DFT results

[r2SCAN] MgYAuCu (space group F-43m), Pd substituting for Au, 1 in 8: cell parameter a = 6.758 Å, mean distance between the dopant and its 8 nearest neighbours = 2.901 Å, change in cell volume per atom = -0.467 %
[r2SCAN] Cs2Pt2NiSe4 (space group Fmmm): cell parameter a = 6.731 Å, unit-cell edge length b = 10.76 Å, unit cell dimension c = 14.53 Å, ρ_calc = 6.508 g/cm^3, mean NN distance = 2.668 Å, shortest interatomic distance = 2.340 Å
[r2SCAN+D3(BJ)] Zn2In2S5 (space group R3m), S-site P (PS) (next to 1 Zn), 1 of 20 replaced: cell parameter a = 3.848 Å, unit cell dimension c = 45.90 Å, mean separation between the doped site and its nearest neighbour (NN) = 2.243 Å, change in cell volume per atom = 0.283 %
[r2SCAN] perovskite KTaO3: cell parameter a = 3.990 Å; vs lab value: a = 3.989 Å (perovskite, cubic, 298 K)